First-principles data

## InGaZnO4 quenched into the amorphous state at 3 K ps⁻¹, O atom (bonded to 1 In, 1 Ga and 1 Zn; 3.91 Å from the defect) (the lower in coupling of 2 such) at an O vacancy (charge +2; the missing O was bonded to 2 In and 1 Zn; nearest metals In at 2.2 Å, Zn at 2.5 Å, Ga at 2.9 Å, In at 3.4 Å and Zn at 3.5 Å)
r2SCAN meta-GGA results
remark: such values missed their lab check; a learned potential made the glass
C_Q(¹⁷O): 4.81 MHz
EFG tensor asymmetry: 0.35